Calculated properties

NHN adsorbed on N/Ti-terminated TiN(100) | optB88-vdW//rev-vdW-DF2 (remark: the same calculation in rev-vdW-DF2 missed its lab check) | formation energy relative to NH3(g) and H2(g): 1.71 eV
Cu diffusion along the (21-31) twin boundary in hcp Ru | r2SCAN (remark: this method missed its lab check) | substitutional Cu energy relative to the most stable Cu site there: 0.00 eV | energy difference between the substitutional Cu–vacancy pair on Ru sites and the most stable state of Cu there: 1.39 eV | ΔE_int for Cu (interstitial or interstitialcy, relative to the most stable Cu state there): 1.20 eV
SiF(NiPr2)⁺ + F + 2e⁻ channel in electron ionization of gaseous SiF2(NiPr2) | B2GP-PLYP-D3(BJ)//ωB97X-D3(BJ) (remark: not checked against measurements) | thermodynamic threshold (T = 0 K): 12.84 eV
gaseous B(SH)2, name: bis(sulfanyl)boron | binary-encounter-Bethe (BEB) theory on Hartree-Fock orbitals with an ωB97M-V threshold (remark: not checked against measurements) | ⟨σ_ion v⟩ for Maxwellian electrons at kT_e = 2 eV: 4.8e-16 m³/s | ⟨σ_ion v⟩ for Maxwellian electrons at kT_e = 3 eV: 3.1e-15 m³/s | ⟨σ_ion v⟩ for Maxwellian electrons at kT_e = 5 eV: 1.7e-14 m³/s | ⟨σ_ion v⟩ for Maxwellian electrons at kT_e = 10 eV: 7.9e-14 m³/s
gaseous Nb(O)Me⁻, quartet, anion of: methyloxoniobium | PBE0-D3(BJ)//ωB97X-D3(BJ) (remark: the doublet is spin-contaminated, so the true gap may differ much; a ground state's spin is unsure) | electronic energy of the doublet relative to the quartet: 0.09 eV
(0001)-oriented wurtzite Al0.67Sc0.33N between short-circuited carbon-terminated TaC(111) electrodes, 8 cation planes thick, ordered alloy with zigzag chains of the rarer cation, rock-salt TaC strained to fit the film, abrupt single-domain model | LDA on r²SCAN+rVV10 geometries (remark: the same calculation in r2SCAN+rVV10 missed its lab check; includes any change in the interface's bonding) | ferroelectric modulation of the electron barrier height (polarisation away from minus towards the electrode): -0.35 eV
β-silicon nitride, complex of interstitial O and a vacancy on the Si sublattice (O_i–V_Si), charge +3, spin 1/2, about C1 symmetry, nucleus: N with 1 N at 1.36 Å and 2 Si at 1.77 to 1.83 Å, 1.36 Å from the atom with the most spin | HSE06 | a_iso(¹⁴N): 3.16 MHz | nitrogen-14 anisotropic hyperfine parameter (A∥ − a)/2: 6.33 MHz | e²Qq/h (¹⁴N): 5.79 MHz | EFG asymmetry parameter η: 0.70 | atomic spin population (Voronoi partitioning): 0.107 electrons | s contribution to the site's PAW-sphere spin magnetisation: 0.002 electrons
aqueous equilibrium [AsO2(OH)2]⁻ + C2H2O4 ⇌ [As(C2O4)(OH)4]⁻, ligand, in any protonation state: oxalate | ωB97M-V/C-PCM//B3LYP-D4 with no outer waters (remark: not checked against measurements, and ωB97M-V/SMD's mean absolute error on binding constants is 8.1 log units) | decadic logarithm of Keq at 25 °C: 9.4
tetragonal-phase (P4mm) BaTiO3(001) with RuO2-terminated SrRuO3(001) top and bottom contacts shorted together, 17 cation planes thick, ending in BaO, cubic perovskite SrRuO3 strained to fit the film, abrupt single-domain model, with Sr in place of all the outermost cations at its top interface, polarized away from the top interface | r²SCAN+rVV10 (remark: not checked against measurements; sensitive to spin) | electric displacement field at the center of the film: 18.8 μC/cm²
niobium trialuminide (Al3Nb) (space group I4/mmm), random vacancies on the Nb sublattice, D022 structure, 3.1 per 100 lattice sites, or 12% of the Nb sites | PBEsol | shortest Nb–Nb distance: 3.77 Å | minimum Nb–Al nearest-neighbor distance: 2.68 Å | shortest Al–Al distance: 2.66 Å
reactant complex of the gas-phase insertion MoH2Cp2 + SiCl2 → MoH(SiHCl2)Cp2, singlet | ωB97X-D3(BJ) | entropy change from the isolated reactants at 298 K and 1 bar: -164.2 J/(mol K) | overall charge on the first reactant's atoms by Hirshfeld (stockholder) partitioning: 0.36 e
IGZO (InGaZnO4) (space group P2/m), complex of a N substitutional on O and an Al substitutional on Ga (N_O–Al_Ga), Ga and Zn ordered in rows, charge +2, C1 but nearly Cs symmetry, local vibrational mode: the highest of 4 found about its light atoms, mainly a stretch of O-N | r2SCAN (remark: the defect has a further local mode, which wasn't calculated) | fraction of the mode's kinetic energy localized on the defect's N atom: 0.53 | mode kinetic energy fraction on O at 1.40 Å from the defect's N: 0.46